Task: estimate the HSE06 (relaxed in HSE06) result for H_i in amorphous InGaZnO4 with a low mass density of 5.53 g/cm³ (remark: a learned potential made the glass; not checked against measurements; leaves out levels buried in the valence band; some of its traps are shallow in r2SCAN, and may ionise in a larger cell).
Answer: standard deviation over sites of the filled Kohn-Sham defect level (charge -1, as a hydroxyl beside two trapped electrons) 0.34 eV

Q: What does ωB97M-V/SMD//B3LYP-D4 give for Si–O bond cleavage by HF in the low-k organosilicate cluster model Si(CH3)2(OH)-OSi(OH)3 in aqueous solution (plus 3 explicit H2O, etchant conc. 1 M, proceeding associatively) (remark: this method missed its lab check; the change with temperature is unreliable)?
A: The Gibbs free energy barrier at 80 °C (largest rise from the reactants or any preceding minimum) is 96.0 kJ mol⁻¹ and the log10 of the Eyring rate constant per bond (s⁻¹) at 80 °C and 1 M etchant is -1.3.

Task: estimate the r2SCAN+rVV10 result for the reaction Hf* + NH3(g) → Hf(NH3)* at a top Hf atom (originally bonded to 6 F) on amorphous HfF4 model (in-plane supercell area: 1.39 nm2) (remark: not checked against measurements; one site of one small amorphous model).
Answer: energy of reaction for ligand uptake -1.75 eV

Task: estimate the r2SCAN with semicore states result for a Ga atom (bonded to 4 O at 1.82 to 1.87 Å) (the lower in coupling of 2 such) in a-In–Ga–Zn–O with cation ratio In:Ga:Zn = 1:2:1 (quenched, defect-free, sample ID 3) (remark: such values missed their lab check; a learned potential made the glass).
Answer: ⁷¹Ga quadrupolar coupling constant C_Q -11.3 MHz

Q: What does r2SCAN-D4//ωB97X-D3(BJ) give for the dissociative attachment process e + ZrCl(NH2)3 → Cl⁻ + Zr(NH2)3 in the gas phase (remark: not checked against measurements)?
A: The reaction threshold energy from thermochemistry at 0 K is 1.64 eV.

Q: What does LDA on r2SCAN+rVV10 geometries give for a freestanding (001)-oriented ZrO2 thin film 2 cation layers thick, cut from the ferroelectric orthorhombic Pca2_1 phase (polar direction [001], 1×2 periodicity, 1 O²⁻ relocated per 53 Å² cell (negative face → positive face, by as-cleaved polarity)) (remark: not checked against measurements)?
A: The polymorph energy of the bulk from which the slab was cut, measured from the monoclinic (P21/c) bulk is 40.1 meV per cation.

Q: What does r2SCAN meta-GGA give for shear displacement of 1/2[1-11] across the (110) slip plane in RuSi (ruthenium monosilicide) (space group Pm-3m) (remark: not checked against measurements)?
A: The ideal shear strength (atoms relaxed only normal to the slip plane) is 20.58 GPa and the γ-surface energy at the full slip vector, atoms relaxed only perpendicular to the slip plane is 1467 mJ/m².

Task: estimate the transition-state theory on ωB97M-V//r2SCAN+rVV10 result for the reaction N-H* + SiH3Cl → N-SiH2Cl* + H2 on a-Si3N4 surface bearing 4.3 NH2 groups and 4.3 NH groups per nm² (10 Pa gas pressure, 1.16 nm² cell) (remark: r2SCAN+rVV10 missed its lab check on sticking probabilities; its edge-sharing tetrahedra may be unusually reactive; one patch of a glass that a learned potential made; other bonds change too; the slab has a lower form; with estimated vibrations).
Answer: log10 of the net turnover frequency in s⁻¹ at 150 °C, neglecting competing reactions -9.8, log10 of the net turnover frequency in s⁻¹ at 250 °C, neglecting competing reactions -7.9, log10 of the net turnover frequency in s⁻¹ at 350 °C, neglecting competing reactions -6.6 and log10 of the net turnover frequency in s⁻¹ at 450 °C, neglecting competing reactions -5.7

Task: estimate the ωB97M-V//PBE0-D3(BJ) result for the gas-phase reaction Zr(NEtMe)4 + H2S → Zr(NEtMe)3(SH) + HNEtMe (remark: not checked against measurements; the barrier from the reactants' complex may be much higher).
Answer: ΔH^‡ at 298 K for one step, referenced to isolated reactants 4.0 kJ mol⁻¹, one-step free-energy barrier at T = 298 K and p = 1 bar, measured from the isolated reactants 54 kJ mol⁻¹, one-step free-energy barrier at T = 500 K and p = 1 bar, measured from the isolated reactants 89 kJ mol⁻¹ and one-step free-energy barrier at T = 700 K and p = 1 bar, measured from the isolated reactants 122 kJ mol⁻¹

Task: estimate the HISS result for N_O in amorphous In-Ga-Zn-O (In:Ga:Zn = 1:1:2) (oxygen position formerly bound to one gallium (1.83 Å) and three zinc atoms (1.95, 1.97, 2.05 Å)) (remark: a learned potential made the glass; not checked against measurements, and a related check on crystals missed; one site in one model).
Answer: transition level ε(1+/1-) measured down from the CBM 1.88 eV and transition level ε(1+/1-) measured from the VBM 1.59 eV

Task: estimate the HSE06 hybrid DFT result for interstitial Ni in 4H-SiC (space group P63mc) (net spin 1 μB at charge +1 and 0 μB at charge 0) (remark: the carrier changes its orbital on the way; such barriers missed their lab check, and real ones can be far lower).
Answer: electron capture barrier Eb (classical, CCD, initial charge state q = +1) 2.42 eV and nonradiative hole capture barrier in the Marcus approximation, charge state 0 before capture 0.05 eV

Q: What does r2SCAN with HSE06 band edges give for Sb substituting for Al in alpha-aluminium oxide (remark: a charge may not be stable; an unsure finite-size correction; the host's gap may be too narrow)?
A: The transition level ε(2-/4-) measured from the VBM is 8.00 eV and the transition level ε(2-/4-) measured down from the CBM is 0.11 eV.

Task: estimate the LAK on r2SCAN geometries result for an O atom (bonded to 3 Ga; to 1 In and 2 Ga without the defect; 2.35 Å from the defect) at an O vacancy holding one H (charge +1; as H on metal; the missing O was bonded to 4 Ga; nearest metals Ga at 1.8 Å, Ga at 2.0 Å, Ga at 2.2 Å, Ga at 2.2 Å and Ga at 3.3 Å) in amorphous indium-gallium oxide (1:2 In:Ga) (remark: such values missed their lab check; a learned potential made the glass).
Answer: C_Q (e²qQ/h) of ¹⁷O -3.30 MHz

Task: estimate the r2SCAN + a Boltzmann size-effect model result for PdIn (space group Pm-3m) ((111) top surface, current in that plane and perpendicular to [10-1], single crystal with fully diffuse surfaces) (remark: not checked against measurements; its bulk resistivity comes from a calculation that missed its lab check).
Answer: line resistivity at 295 K (5 nm CD, aspect ratio 1) 26.9 uOhm cm, line resistivity at 295 K (10 nm CD, aspect ratio 1) 18.6 uOhm cm and line resistivity at 295 K (20 nm CD, aspect ratio 1) 14.3 uOhm cm

Task: estimate the BEEF-vdW on rescaled rev-vdW-DF2 geometries result for Ge in place of one Al atom 5.8 Å below the Al-terminated RuAl(100) surface (remark: the same calculation in rev-vdW-DF2 missed its lab check on pure metals).
Answer: substitution energy E_sub (Ge on the Al site, elemental solid reference states) 0.58 eV

Task: estimate the PBE0-D3(BJ)//ωB97X-D3(BJ) result for the gas-phase ion-pair formation e⁻ + SnMe(NH2)2 → Sn(NH2)2⁺ + CH3⁻ + e⁻ (remark: not checked against measurements).
Answer: reaction threshold energy from thermochemistry at 0 K 9.33 eV

Task: estimate the r2SCAN meta-GGA result for the (211) facet of MgO (magnesia) (space group Fm-3m) (slab thickness 15.4 Å, 1×1 surface unit cell, geometry optimized, interplanar distance at the cut 0.86 Å, mixed Mg/O termination on both faces, Mg at depth 1.21 Å from the uppermost atom).
Answer: outward relaxation relative to the bulk-terminated position 0.00 angstrom, magnitude of the lateral shift from the unrelaxed bulk position 0.06 angstrom, q_Bader 1.67 e and shortest Mg-O interatomic distance 2.005 angstrom

Task: estimate the ωB97M-V/C-PCM//B3LYP-D4 result for the reaction of the OH⁻ anion with Al(OH)F(H2O)–OAl(OH)2(H2O) (model compound for Al2O3) that cleaves the Al–O linkage in water (3 additional explicit water molecules, 1 M etchant, hydrolysis) (remark: this method missed its lab check; the change with temperature is unreliable; the metal has fewer neighbors than in many solids, so may react far more easily than its film; the metal may hold too few waters; ωB97M-V's barriers on metals are below measured ones; forms with a further bridge, which can be much lower, were left out).
Answer: log10 of the Eyring rate constant per bond (s⁻¹) at 80 °C and 1 M etchant 8.4

Q: What does transition-state theory on rev-vdW-DF2//r2SCAN+rVV10 give for butanoic acid adsorbed on amorphous HfO2 with 6.7 OH per nm² (1.19 nm² cell, gas at 10 Pa) (remark: not checked against measurements; one patch of a glass that a learned potential made)?
A: The log10 of the equilibrium site occupancy (fraction of sites) by the intact molecule at 250 °C, neglecting reactions is -1.9.

Q: What does r2SCAN+rVV10 give for a surface O atom (bonded to H and Si, and to Hf of the adsorbate; level with the adsorbate-free surface's top heavy atom) beside the adsorbed product of the step O-HfBr3* + NH3 → O-HfBr2(NH2)* + HBr (earlier: HfBr4 binds at O-H and loses Br as HBr) on α-cristobalite SiO2(101) surface with 4.9 single silanol groups per nm² (surface coverage 0.61 nm⁻²) (remark: the product may have lower forms)?
A: The O-H bond distance is 0.97 angstrom, the O-Si bond distance is 1.67 angstrom and the r(O_surf–Hf_ads) is 2.37 angstrom.

Q: What does r2SCAN meta-GGA give for the nonpolar orthorhombic Pbcn polymorph of ZrO2 at cation fractions of 6.25% In and 6.25% Ta (zero stress, one Zr28In2Ta2O64 special quasirandom structure (SQS)) (remark: not checked against measurements)?
A: The energy difference from the polar Pca2_1 phase, E − E(Pca2_1) is 46.3 meV per formula unit.

Task: estimate the r2SCAN-D4//ωB97X-D3(BJ) result for the gas-phase dissociative electron attachment e⁻ + TeH(SH) → TeH + SH⁻ (remark: not checked against measurements).
Answer: reaction threshold energy from thermochemistry at 0 K -0.12 eV

Q: What does PBE0-D3(BJ)//ωB97X-D3(BJ) give for the gas-phase dissociative electron attachment e⁻ + CMe4 → CH2tBu + H⁻ (parent molecule: neopentane) (remark: not checked against measurements)?
A: The reaction threshold energy from thermochemistry at 0 K is 3.61 eV.

Task: estimate the r2SCAN + a Boltzmann size-effect model result for LuOs2Si2 (space group I4/mmm) ((111) single crystal, transport along [1-10], fully diffuse surface scattering (p = 0)) (remark: not checked against measurements; its bulk resistivity comes from a calculation that missed its lab check).
Answer: line resistivity at 295 K (5 nm CD, aspect ratio 1) 39.7 uOhm cm, line resistivity at 295 K (10 nm CD, aspect ratio 1) 30.7 uOhm cm and line resistivity at 295 K (20 nm CD, aspect ratio 1) 26.0 uOhm cm

Q: What does RPBE//rev-vdW-DF2 give for Ru(Me-amd) adsorbed on Ru(10-15) (Me-amd: N,N'-dimethylacetamidinate) (remark: the same calculation in rev-vdW-DF2 missed its lab check)?
A: The formation energy relative to Ru(s), CH4(g), NH3(g) and H2(g) is 4.56 eV.

Q: What does r2SCAN+rVV10 give for the reaction Si-O + H2 → Si-H + H-O of one molecule with one Si-O bond in amorphous carbon-doped silicon oxide (SiCOH) with a methyl/Si molar ratio of unity (represented by Si22C22O33H66) (pre-reaction complex at one representative 1.64 Å Si–O bond, attacked Si coordinated by 2 O and 2 C, leaving O by 2 Si, Si–O–Si angle 149°) (remark: the glass is a bond-switching model)?
A: The distance between the attacked Si and the leaving O is 1.63 angstrom, the distance between the attacked Si and the attacking H of the molecule is 4.17 angstrom, the d(H_attacking–H_transferred) is 0.74 angstrom and the distance between the leaving O and the transferred H is 3.19 angstrom.

Q: What does DFT (PBEsol) give for As substituting for Si at the (101) twin boundary in C54 TiSi2 (one solute atom per 0.80 nm², with a the shortest axis and c the longest) (remark: not checked against measurements)?
A: The effect of solute on work of separation, per solute atom, Rice-Wang (positive = cohesion-enhancing, negative = embrittling), ground-state solute site on either fracture surface is -0.79 eV.

Task: estimate the LAK on r2SCAN geometries result for the P-4m2 phase of Si3Ge with boron substituted for 1.56% of its germanium atoms (1.9×10²⁰ dopants per cm³) (ordered alloy, neutral dopants in a periodic supercell, undoped r2SCAN lattice parameters, without SOC) (remark: not checked against measurements).
Answer: v_doped/v_undoped (band velocity at the Fermi surface, supercell folding corrected) 0.99, Bloch spectral weight of the unfolded band at the Fermi level EF 97 %, B character of the band at the Fermi surface 0.8 % and wavefunction weight of the undoped band on the replaced atom at kF 0.5 %

Task: estimate the r2SCAN meta-GGA result for Mo self-diffusion along the Σ9 (114)[1-10] symmetric tilt grain boundary in bcc Mo (remark: this method missed its lab check).
Answer: VFE of Mo 1.67 eV and SIA formation energy of Mo 1.59 eV

Q: What does r2SCAN meta-GGA give for wz-Al0.75Sc0.25N with Zr and compensating vacancies on 6.25% and 2.08% of the cation lattice sites, respectively ((0001) film, +1% epitaxial strain, one Al32Sc12Zr3N48 SQS supercell) (remark: the same calculation in r2SCAN+rVV10 missed its lab check)?
A: The ordinary component of the high-frequency dielectric tensor, E ⊥ c is 5.04 and the high-frequency dielectric constant parallel to the c axis is 5.33.

Q: What does r2SCAN+rVV10 give for ZrO2:Y (Pca2₁, 6.25% cation-site substitution, 1.56% of O sites vacant for charge balance) (at zero stress, one Zr30Y2O63 SQS realization, spatially uniform switching, roles of polar and spacer layers exchanged)?
A: The volume per cation at the transition state is 34.27 Å^3 and the computed band gap (at the transition state) is 4.01 eV.

Task: estimate the binary-encounter-Bethe (BEB) theory on Hartree-Fock orbitals with an ωB97M-V threshold result for gaseous HNC (name: hydrogen isocyanide) (remark: not checked against measurements).
Answer: electron collisional ionisation rate coefficient in a Maxwellian plasma with kT_e = 2 eV 3.7e-17 m³/s, electron collisional ionisation rate coefficient in a Maxwellian plasma with kT_e = 3 eV 4.4e-16 m³/s, electron collisional ionisation rate coefficient in a Maxwellian plasma with kT_e = 5 eV 3.6e-15 m³/s and electron collisional ionisation rate coefficient in a Maxwellian plasma with kT_e = 10 eV 2.2e-14 m³/s